Computed values

Interstitial Mn in diamond cubic Si in Fd-3m (charge +1, spin 2, about C3v symmetry, nucleus: Si with 4 Si at 2.34 to 2.35 Å, 4.81 Å from the atom with the most spin, mean of 3 alike) was studied in PBEsol on HSE06 geometries (remark: the isotropic part lacks core polarization), where its isotropic HFCC of ²⁹Si equals -2.57 MHz and its A_dip(²⁹Si) (A∥ = A_iso + 2A_dip) equals -0.97 MHz.

Within r²SCAN on HSE06 geometries, the Cᵢ–B_C complex in 4H-SiC (4H polytype, charge 0, spin 1/2, on the quasi-cubic site of C, about Cs symmetry, nucleus: Si with 3 C at 1.86 to 1.88 Å and 1 B at 1.90 Å, 2.56 Å from the atom with the most spin) (remark: this charge is never the stable one; the isotropic part lacks core polarization) is found to have an isotropic HFCC of ²⁹Si of -147 MHz and an A_dip(²⁹Si) (A∥ = A_iso + 2A_dip) of -12.4 MHz.